At the r²SCAN+U level, Cu(BF4)F (space group C2/c) shows a nearest-neighbour bond length d(B–F) of 1.39 Å and a nearest-neighbour bond length d(Cu–F) of 1.85 Å.

At the r²SCAN+rVV10 level, Tl3Ba2NpTe6 (space group C2/m) shows an orbital-resolved DOS at EF for Tl 6s (eV⁻¹ per Tl atom) of 0.34, an orbital-resolved DOS at EF for Tl 6p (eV⁻¹ per Tl atom) of 0.045, an orbital-resolved DOS at EF for Ba 5d (eV⁻¹ per Ba atom) of 0.15, an orbital-resolved DOS at EF for Np 6d (eV⁻¹ per Np atom) of 0.12, an orbital-resolved DOS at EF for Np 5f (eV⁻¹ per Np atom) of 0.95 and an orbital-resolved DOS at EF for Te 5s (eV⁻¹ per Te atom) of 0.008.